{"compound": "WMoSiGe3", "space_group": "Cm", "system": "(010) surface plane, t_film = 6.5 Å", "method": "r2SCAN", "density of states within about 0.2 eV of the Fermi level [states/eV per atom]": 0.697}
{"compound": "strontium mononitride", "space_group": "C2/m", "system": "(010) surface plane, t_film = 9.3 Å", "method": "r2SCAN+rVV10", "density of states within about 0.2 eV of the Fermi level [states/eV per atom]": 0.482}
{"compound": "Ir5Rh4", "space_group": "Immm", "system": "(001) surface plane, t_film = 22.8 Å", "method": "PBEsol", "density of states within about 0.2 eV of the Fermi level [states/eV per atom]": 1.117}
{"compound": "YCo2BGe", "space_group": "I4mm", "system": "(100) surface, 3.7 Å film", "method": "r2SCAN+rVV10", "remark": "doubtful", "density of states within about 0.2 eV of the Fermi level [states/eV per atom]": 0.781}